Calculated properties

With DFT-LDA, we obtain for Co<sub>5</sub>Al<sub>4</sub> (I4/mmm, No. 139) (ε<sub>biax</sub> = -1.5% in the (001) plane) a magnetization M of 0.20 μB/atom.
With M05-2X, we obtain for NdCN<sub>2</sub>F (Cmcm, No. 63) a magnetization M of 0.60 μB/atom.
With DFT (r2SCAN), we obtain for CrNiSi (Pnma) (spins up-down-up-down) a magnetization M of 0.00 μB/atom.
Calculations on MnRuRhGe (F-43m, No. 216) (ε<sub>biax</sub> = -2% in the (001) plane) with DFT (PBEsol) yield a magnetization M of 1.00 μB/atom.
Calculations on CrRuPd6 (P4/mmm) with MS-B86bl (remark: doubtful) yield a magnetization M of 0.48 μB/atom.
Calculations on PbCa<sub>2</sub>CuSi<sub>2</sub>O<sub>8</sub> (P-3m1, No. 164) with DFT (PBEsol) yield a magnetization M of 0.07 μB/atom.
Calculations on La<sub>2</sub>Mn<sub>2</sub>Al<sub>2</sub>C (C2/m, No. 12) (magnetic moments reversed on every other (010) plane) with DFT (PBEsol) yield a magnetization M of 0.00 μB/atom.
With BLYP, we obtain for MnCr<sub>2</sub>GeSe<sub>6</sub> (R3, No. 146) a magnetization M of 0.91 μB/atom.
With HSE12s, we obtain for Ti2ReSe2Te4 (P3m1, No. 156) a magnetization M of 0.09 μB/atom.
Calculations on TaIrCo4 (F-43m) with DFT (PBEsol) (remark: doubtful) yield a magnetization M of 0.88 μB/atom.
Calculations on MnPtPd<sub>2</sub> (P4/mmm, No. 123) with DFT (PBEsol) yield a magnetization M of 1.05 μB/atom.
With rev-vdW-DF2, we obtain for TaCo<sub>2</sub> (Fd-3m, No. 227) (3 GPa) a magnetization M of 0.10 μB/atom.
With WC, we obtain for Pd<sub>9</sub>NiAg<sub>2</sub> (P4/mmm, No. 123) (remark: doubtful: the k-mesh, or the interpolation on it, may be too coarse) a magnetization M of 0.13 μB/atom.
With vdW-DF-cx, we obtain for Cs<sub>2</sub>MnF<sub>6</sub> (P-3m1, No. 164) (ε<sub>biax</sub> = +2% in the (0001) plane, all other strains zero) a magnetization M of 0.33 μB/atom.
With DFT (PBEsol), we obtain for ScFeC<sub>2</sub> (Amm2, No. 38) a magnetization M of 0.21 μB/atom.
With DFT (PBEsol), we obtain for CsCoS<sub>2</sub> (Immm, No. 71) (ε<sub>biax</sub> = -1.5% in the (100) plane) a magnetization M of 0.15 μB/atom.
With DFT (PBEsol), we obtain for UWB<sub>4</sub> (Cmmm, No. 65) (ε<sub>biax</sub> = +3% in the (001) plane, all other strains zero) (remark: doubtful) a magnetization M of 0.17 μB/atom.
Calculations on Co<sub>10</sub>NiPtAl<sub>4</sub> (Imm2, No. 44) (-3% [100] uniaxial strain) with SOGGA yield a magnetization M of 0.81 μB/atom.
Calculations on ZrVFe<sub>3</sub>Co (R3m, No. 160) with DFT (r2SCAN) (remark: doubtful) yield a magnetization M of 0.00 μB/atom.
With DFT (PBEsol), we obtain for Lu<sub>2</sub>Mn<sub>2</sub>O<sub>3</sub>Se<sub>2</sub> (I4/mmm, No. 139) (remark: not the ground state) a magnetization M of 0.81 μB/atom.
With DFT (PBEsol), we obtain for Ba<sub>2</sub>RuZnO<sub>6</sub> (Fm-3m, No. 225) (remark: not the ground state) a magnetization M of 0.20 μB/atom.
With hybrid DFT (HSE06), we obtain for ZrNbTi2V2Ru2 (P-4m2) a magnetization M of 0.00 μB/atom.
Calculations on CrCo2Ge (Fm-3m) with DFT (r2SCAN) yield a magnetization M of 1.00 μB/atom.
Calculations on Ca<sub>2</sub>CoNi<sub>3</sub> (C2/m, No. 12) with HSE12 yield a magnetization M of 0.15 μB/atom.
Calculations on MnCo<sub>3</sub>Ga<sub>2</sub> (P-3m1, No. 164) with DFT-LDA yield a magnetization M of 0.72 μB/atom.
With DFT (PBEsol), we obtain for MgTi<sub>3</sub>Fe<sub>4</sub> (R-3m, No. 166) a magnetization M of 0.15 μB/atom.
With rev-vdW-DF2, we obtain for MnCr2O8 (P-3) (spins up-up-down) a magnetization M of 0.09 μB/atom.
Calculations on MnNi (P4/mmm) (on the lattice of MnPd) with DFT-LDA yield a magnetization M of 0.00 μB/atom.
Calculations on Zn<sub>2</sub>Fe<sub>3</sub>Ge (R-3m, No. 166) (magnetic ordering: UUD) with DFT (PBEsol) yield a magnetization M of 0.23 μB/atom.
With vdW-DF2, we obtain for NiIn<sub>2</sub>S<sub>4</sub> (I-4, No. 82) a magnetization M of 0.28 μB/atom.
Calculations on BaLaFeAsO6 (Cm) with PBEsol+SOC yield a magnetization M of 0.40 μB/atom.
With r²SCAN+D3(BJ), we obtain for HfZrMoSe<sub>6</sub> (R3, No. 146) a magnetization M of 0.22 μB/atom.